Q: What does DFT (r2SCAN) give for the (102) surface plane of FeMn₂Rh₄Sb in I4₁/amd, no. 141?
A: The work function is 4.57 eV.

Task: estimate the DFT (r2SCAN) result for the (116̄) surface plane of K₂S₃Sc₆Se₆ in P2/m, no. 10.
Answer: work function 3.18 eV

Task: estimate the DFT (r2SCAN) result for the (202̄1) surface plane of Pd₅Sr in P6/mmm, no. 191.
Answer: work function 3.97 eV

Q: What does r2SCAN+rVV10 give for the (110) surface plane of LiPbPt in F4̄3m, no. 216?
A: The work function is 3.92 eV.

Task: estimate the DFT (r2SCAN) result for the (100) surface plane of Cu₆In₆Sr in Immm, no. 71.
Answer: work function 3.75 eV

Task: estimate the DFT (r2SCAN) result for the (010) surface plane of copper monoselenide in Cmcm, no. 63.
Answer: work function 4.98 eV

Task: estimate the DFT (r2SCAN) result for the (10-1) surface of Ba2PdSi in P21/m.
Answer: work function 2.23 eV

Q: What does DFT (r2SCAN) give for the (301) surface plane of Ir₂PTb in Pnma, no. 62?
A: The work function is 3.95 eV.

Q: What does DFT (r2SCAN) give for the (100) surface plane of B₂CaRh₂ in Fddd, no. 70?
A: The work function is 3.87 eV.

Task: estimate the DFT (r2SCAN) result for the (116) surface of V3WRe5Al in I4/mmm.
Answer: work function 4.44 eV

Task: estimate the r2SCAN+rVV10 result for the (0001) surface plane of C₁₂Nb₁₆Sn₅ in P6̄m2, no. 187.
Answer: work function 5.17 eV

Task: estimate the DFT (r2SCAN) result for the (111) surface plane of Ag₂Na₃PtSn₃ in Pnma, no. 62.
Answer: work function 3.41 eV